DFT results

Formula & Symmetry & Theory & Remark & Mixing energy relative to CdZn5O6 and CdZn5S6 in the P3m1 structure [meV/atom] \\
\hline
CdOS5Zn5 & P3m1 & LDA & doubtful: the cell and its end members may not have kept one structure & 72.16 \\
CdO4S2Zn5 & P3m1 & AM05 & doubtful: it includes the strain energy of another functional's geometry & 101.0 \\